First-principles data

LDA on r2SCAN+rVV10 geometries run on a free-standing (001) film of 6 cation layers cut from polar orthorhombic (Pca21) HfO2, polar axis c, with 1 × (OH⁻ added on the positive face and H⁺ added on the negative face) per 26 Å² cell (remark: not checked against measurements; sensitive to the arrangement of H) finished: vacuum level (VL) offset of the +P face with respect to the −P face = 0.11 eV
PBEsol on r2SCAN+rVV10 geometries run on substrate-free Hf₀.₅Zr₀.₅O₂ film with a thickness of 8 cation layers, cut parallel to the (011) plane of the polar Pca21 crystal, polar axis c, Hf and Zr in alternate planes, at -1.5% biaxial strain, with 1 × (OH⁻ added on the positive face and H⁺ added on the negative face) per 36 Å² cell (remark: not checked against measurements; sensitive to the arrangement of H) finished: vacuum level (VL) offset of the +P face with respect to the −P face = 0.80 eV
PBEsol on r2SCAN+rVV10 geometries run on a free-standing (111) film of 5 cation layers cut from polar orthorhombic (Pca21) ZrO2, polar axis c, with 1 H2O taken up on each face and 1 × (H⁺ taken off on the positive face and H⁺ added on the negative face) per 46 Å² cell (remark: not checked against measurements; sensitive to the arrangement of H) finished: vacuum level (VL) offset of the +P face with respect to the −P face = 0.04 eV